{"compound": "MgPt2In", "space_group": "P4/mmm, #123", "method": "HSE06 hybrid DFT", "lowest q = 0 optical phonon frequency ν_opt (minus sign if imaginary) [cm^-1]": 90.29}
{"compound": "HfTi2V6Mn3", "space_group": "Immm", "method": "DFT (PBEsol)", "lowest q = 0 optical phonon frequency ν_opt (minus sign if imaginary) [cm^-1]": 129.5}